Simulation summary

gaseous AlH2(OSiMe3), name: dihydrido(trimethylsiloxo)aluminium by G0W0@ωB97X-D3(BJ)//ωB97X-D3(BJ) (remark: not checked against measurements) => electron binding energy of occupied level 14, numbered downward from the highest with degenerate levels taken together 22.9 eV, electron binding energy of occupied level 15, numbered downward from the highest with degenerate levels taken together 29.6 eV
gaseous Al(acac), name: (acetylacetonato)aluminium by G0W0@ωB97X-D3(BJ)//ωB97X-D3(BJ) (remark: not checked against measurements) => electron binding energy of occupied level 14, numbered downward from the highest with degenerate levels taken together 17.2 eV, electron binding energy of occupied level 15, numbered downward from the highest with degenerate levels taken together 18.9 eV, electron binding energy of occupied level 16, numbered downward from the highest with degenerate levels taken together 19.9 eV, electron binding energy of occupied level 17, numbered downward from the highest with degenerate levels taken together 23.2 eV, electron binding energy of occupied level 18, numbered downward from the highest with degenerate levels taken together 24.5 eV, electron binding energy of occupied level 19, numbered downward from the highest with degenerate levels taken together 25.3 eV
gaseous GeMe3(NEtMe), name: (ethylmethylamino)trimethylgermane by G0W0@ωB97X-D3(BJ)//ωB97X-D3(BJ) (remark: not checked against measurements) => electron binding energy of occupied level 14, numbered downward from the highest with degenerate levels taken together 21.5 eV, electron binding energy of occupied level 15, numbered downward from the highest with degenerate levels taken together 22.0 eV, electron binding energy of occupied level 16, numbered downward from the highest with degenerate levels taken together 22.8 eV, electron binding energy of occupied level 17, numbered downward from the highest with degenerate levels taken together 23.7 eV, electron binding energy of occupied level 18, numbered downward from the highest with degenerate levels taken together 27.2 eV